Calculated properties

Ba₅Er₂Al₂ZrO₁₃ (P6₃/mmc, No. 194) by r2SCAN meta-GGA -> effective hole mass parallel to the ab plane 2.3 mₑ, c-axis hole mass mh,c 12 mₑ
C₁₅H₁₂S₈ (P2₁/c, No. 14) by r²SCAN+rVV10 -> E_f 0.07 eV per atom
Sr₂NpVO₆ (P2₁/c, No. 14) by r2SCAN meta-GGA -> bulk modulus B0 151 GPa
Sr₂P₂S₆·10H₂O (P1̄, No. 2) by r²SCAN+rVV10 -> dNN(H–O) 0.98 angstrom, dNN(P–S) 2.00 angstrom, dNN(Sr–O) 2.47 angstrom
K₆SnI₈ (Fm3̄m, No. 225) by r²SCAN + spin-orbit coupling -> r²SCAN bandgap including SOC 3.14 eV
Tl3U3NpS8 (R-3m) by r²SCAN+rVV10 -> local magnetic moment on U 2.36 μB, local magnetic moment on Np 3.56 μB
FeRh₄ZnAl₂ (P4/mmm, No. 123) by r2SCAN meta-GGA -> Al 3p PDOS per atom integrated over occupied states 2.3, barycentre of the filled part of the Al 3p band referenced to the Fermi energy -4.00 eV
Ba₂Au₄GaSn₃ (P4̄m2, No. 115) by r2SCAN meta-GGA -> D(EF) with spin-orbit interaction 0.44 per eV per atom
K₄Pa₃UN₈ (R3̄m, No. 166) by r2SCAN meta-GGA -> average Bader volume per K atom 20.0 Å³, average Bader volume per Pa atom 17.6 Å³, average Bader volume per U atom 17.4 Å³, average Bader volume per N atom 16.7 Å³
Ac₂SnI₂ (R3̄m, No. 166) by r²SCAN+rVV10 -> effective hole mass parallel to the ab plane 1.1 mₑ, c-axis hole mass mh,c 14 mₑ
Nb2Pd3Cu (P4/mmm) by r2SCAN meta-GGA -> plasma energy ħω_p 5.20 eV, rms band velocity at the Fermi level 4.67 ×10⁵ m/s, ρλ 9.45 ×10⁻¹⁶ Ω m², smallest intraband plasma frequency 4.81 eV, largest intraband plasma frequency 5.38 eV, best-axis ρλ 8.75 ×10⁻¹⁶ Ω m²
C₁₀H₁₀F₄N₃NbO (Cc, No. 9) by r²SCAN+rVV10 shifted to the HSE06 gap -> refractive index nb at 589 nm 1.79, 589 nm index of refraction with vibration direction nearly normal to (001) 1.83, refractive index at 589 nm for light polarized at 8° to a 2.02
Sc3HfAs4 (Cmmm) by r2SCAN meta-GGA -> elastic constant C11 187 GPa, elastic constant C12 36.1 GPa, elastic constant C13 80.1 GPa, elastic constant C22 236 GPa, elastic constant C23 35.5 GPa, elastic constant C33 189 GPa
TlLaSiS4 (P21) by r²SCAN+rVV10 shifted to the HSE06 gap -> refractive index at 589 nm for light polarized at 37° to a 2.48, refractive index nb at 589 nm 2.51, RI at 589 nm (19° from the c axis) 2.53
KAc₂NpO₆(O₂) (P2/m, No. 10) by HSE06 hybrid DFT -> theoretical energy band gap 2.41 eV
Ba₂MnHfO₆ (Fm3̄m, No. 225) by r²SCAN+U -> abs(CQ) for Mn 0.247 MHz, highest Mn NQR frequency 0.074 MHz, zz component of the Hf electric-field-gradient tensor in its principal axis system 0.034 ×10²¹ V/m², EFG asymmetry parameter η at the Hf site 0.00, abs(CQ) for Hf 2.75 MHz, highest Hf NQR frequency 0.589 MHz
Y₄Ru₃In (P4/mmm, No. 123) by r2SCAN meta-GGA -> bulk modulus B0 102 GPa
SrCaIrSi (R3m, No. 160) by r²SCAN+rVV10 -> abs(CQ) for Ca 0.195 MHz, highest Ca NQR frequency 0.042 MHz, zz component of the Si electric-field-gradient tensor in its principal axis system 5.05 ×10²¹ V/m², EFG asymmetry parameter η at the Si site 0.00
CaNiIn (C2/m, No. 12) by r2SCAN meta-GGA -> Ca 3d contribution to N(EF) in states per eV per Ca atom 0.24, Ni 3d contribution to N(EF) in states per eV per Ni atom 0.59, In 5s contribution to N(EF) in states per eV per In atom 0.052, In 5p contribution to N(EF) in states per eV per In atom 0.43
C₆H₁₂N₂O₅S (P1̄, No. 2) by r²SCAN+rVV10 shifted to the HSE06 gap -> direct absorption onset at α = 1 μm⁻¹ 4.56 eV, theoretical optical absorption onset relative to Eg 0.13 eV, direct absorption onset at α = 10 μm⁻¹ 5.26 eV, α_dir(589 nm) 0.00 per μm, ideal PCE at 0.5 μm absorber thickness (direct transitions only) 0.0 %
Y3Pt2Zn (P4/mmm) by r2SCAN meta-GGA -> ρλ product along the least favorable axis 30.1 ×10⁻¹⁶ Ω m²
Fr₃ZnF₆ (Fm3̄m, No. 225) by r2SCAN meta-GGA -> Zn 3d PDOS per atom integrated over occupied states 9.7, barycentre of the filled part of the Zn 3d band referenced to the Fermi energy -4.46 eV, F 2p PDOS per atom integrated over occupied states 5.7, barycentre of the filled part of the F 2p band referenced to the Fermi energy -1.91 eV
C₂₁H₃₆O₈ (P1, No. 1) by HSE06 hybrid DFT -> theoretical energy band gap 6.36 eV
LaNiSn (C2/m, No. 12) by r2SCAN meta-GGA -> imaginary part of the dielectric constant due to interband transitions at 3 eV 13, imaginary part of the dielectric constant due to interband transitions at 5 eV 8.4
MgPtZn (Imma) by r2SCAN meta-GGA -> elastic constant C11 189 GPa, elastic constant C12 50.0 GPa, elastic constant C13 105 GPa, elastic constant C22 291 GPa, elastic constant C23 87.2 GPa, elastic constant C33 201 GPa
K(NH3)2I (C2/c) by r²SCAN+rVV10 -> I 5p PDOS per atom integrated over occupied states 5.7, centre of gravity of the occupied I 5p states with respect to the top of the valence band -0.43 eV
Zr₂Pd₃Zn (P4mm, No. 99) by r2SCAN meta-GGA -> elastic constant C11 178 GPa, elastic constant C12 149 GPa, elastic constant C13 110 GPa, elastic constant C33 262 GPa, elastic constant C44 51.9 GPa, elastic constant C66 97.0 GPa
BaErFe₄O₇ (C2, No. 5) by r²SCAN+U -> zz component of the Ba electric-field-gradient tensor in its principal axis system -9.34 ×10²¹ V/m², EFG asymmetry parameter η at the Ba site 0.79, abs(CQ) for Ba 53.3 MHz, highest Ba NQR frequency 29.3 MHz
Na₂FeIO₆ (P2₁/c, No. 14) by r²SCAN shifted to the HSE06 gap -> direct absorption onset at α = 1 μm⁻¹ 3.36 eV, theoretical optical absorption onset relative to Eg 0.38 eV, direct absorption onset at α = 10 μm⁻¹ 3.61 eV, α_dir(589 nm) 0.00 per μm, ideal PCE at 0.5 μm absorber thickness (direct transitions only) 1.8 %
TiPt9Al2 (P4/mmm) by r2SCAN meta-GGA -> plasma energy ħω_p 3.74 eV, rms band velocity at the Fermi level 3.84 ×10⁵ m/s, ρλ 14.8 ×10⁻¹⁶ Ω m², smallest intraband plasma frequency 3.72 eV, largest intraband plasma frequency 3.79 eV, best-axis ρλ 14.7 ×10⁻¹⁶ Ω m²
CsGdCoO3 (Cmcm) by r²SCAN+U -> average Bader volume per Cs atom 34.7 Å³, average Bader volume per Gd atom 15.0 Å³, average Bader volume per Co atom 11.2 Å³, average Bader volume per O atom 16.9 Å³
YPd₅Si₂ (Immm, No. 71) by r2SCAN meta-GGA -> average partial charge on yttrium by Bader partitioning 1.82 e, average partial charge on palladium by Bader partitioning -0.62 e, average partial charge on silicon by Bader partitioning 0.63 e